compound  symmetry  functional  atomic volume [Å³ per atom]
CoTe  I4/m  DFT (PBEsol)  18.6